RPBE run on HgZnSSe (space group P3m1), (11-20) surface, 10.1 Å film (remark: doubtful: it includes the strain energy of another functional's geometry) finished: surface energy γ = 0.08 J/m²
DFT-PBE run on TaRhS4, sheet finished: VBM depth below vacuum = 5.89 eV
MACE-MPA-0 (machine-learned potential) run on In5GaN6 (space group Cm) finished: ΔH_f = -0.03 eV/atom
DFT-r2SCAN run on Ni3S2(10-11) (space group R32), 4.1 Å film (remark: doubtful: it includes the strain energy of another functional's geometry) finished: surface energy γ = 0.89 J/m²
DFT-PBE run on NaMo3Se3 (space group P63/m), Li substituting for Na, 1 in 4 finished: a = 8.863 Å, c lattice constant = 4.506 Å, average distance from the dopant site to its 12 nearest neighbors = 3.449 Å, change in average atomic volume = 0.297 %
PW91 run on RuIr(11-20) (space group R-3m), 8.1 Å film finished: electronic DOS in a window of about ±0.2 eV centered on the Fermi energy = 1.356 states/eV per atom
optB86b-vdW run on TaW2MoS8 (space group Pmm2) (remark: doubtful: it includes the strain energy of another functional's geometry) finished: ΔH_f = -1.05 eV/atom
DFT (LDA) run on Al4Se3S (space group P3m1), neutral Al vacancy (site 2 of 4), 32-atom cell (remark: doubtful: the moment doesn't fit the electron count, so bands are partly filled on this k-mesh) finished: net spin magnetisation per cell = 0.555 μB, maximum atom-resolved spin moment = 0.029 μB